Computed values

1. AlIr2Sn2 in P-3m1, No. 164: DFT-PBEsol electronic density of states near the Fermi level (within about 0.2 eV) 0.235 states/eV per atom, Voigt–Reuss–Hill shear modulus 55.73 GPa, Young's modulus (Voigt–Reuss–Hill average) 149.8 GPa, single-crystal elastic constant C11 220.5 GPa, single-crystal elastic constant C12 125.7 GPa, single-crystal elastic constant C13 129.0 GPa
2. MgRh5 in R32, No. 155, 6 GPa: DFT-PBEsol electronic density of states near the Fermi level (within about 0.2 eV) 1.372 states/eV per atom
3. La3CoSn in Pm-3m, No. 221: mBEEF electronic density of states near the Fermi level (within about 0.2 eV) 0.639 states/eV per atom
4. VMoAs2 in P-3m1, No. 164: optB88-vdW electronic density of states near the Fermi level (within about 0.2 eV) 0.629 states/eV per atom, ⟨v_F⟩ 3.053 10⁵ m/s
5. NbRu3 in I4/mmm, No. 139, with the lattice vectors of NbAl3: MS-B86bl electronic density of states near the Fermi level (within about 0.2 eV) 1.254 states/eV per atom, ⟨v_F⟩ 3.775 10⁵ m/s
6. MgScAg2 in Fm-3m: DFT (r2SCAN) electronic density of states near the Fermi level (within about 0.2 eV) 0.623 states/eV per atom, ⟨v_F⟩ 5.622 10⁵ m/s, isotropically averaged Drude plasma energy 5.483 eV, orientation-averaged ρλ product 10.47 10⁻¹⁶ Ω m²
7. SrCoSi6 in P4/mmm, No. 123, with the lattice vectors of SrCoAl6: hybrid DFT (HSE06) (remark: doubtful: a control may not isolate what it is meant to, or may not be quite as described) electronic density of states near the Fermi level (within about 0.2 eV) 0.265 states/eV per atom
8. Hf2Pb in Cmcm, No. 63, with the lattice vectors of Ti2Pb: hybrid DFT (HSE06) (remark: doubtful: it relaxed to a cell whose proportions differ from the given one's by over 8%) electronic density of states near the Fermi level (within about 0.2 eV) 0.468 states/eV per atom